compound & case & theory & remark & result \\
\hline
double perovskite NbHoBa$_{2}$O$_{6}$ & - & r2SCAN & has imaginary modes & electronic permittivity 4.45; refractive index 2.11; birefringence 0.000; reflectance below the gap 0.127; electronic polarisability 19.2 Å³ per formula unit; highest polar longitudinal frequency 702 cm-1 \\
orthorhombic FeSi$_{2}$ & conduction electrons & r2SCAN + SOC & The undoped crystal's own electrons and holes change the coefficient by 10 μV/K or more up to 10¹⁸ per cm³ at 600 K and up to 10¹⁹ at 900 K, and the second set's often at heavier doping and lower temperature too. Those values, of which some even have their sign reversed, hang on the gap, and on giving electrons and holes the same relaxation time. HSE06 gives these bands a gap of 1.60 eV & Seebeck coefficient at 300 K (doping 1e+18 per cm³) -749 μV/K; Seebeck coefficient at 300 K (doping 1e+19 per cm³) -551 μV/K; Seebeck coefficient at 300 K (doping 1e+20 per cm³) -353 μV/K; Seebeck coefficient at 300 K (doping 1e+21 per cm³) -161 μV/K \\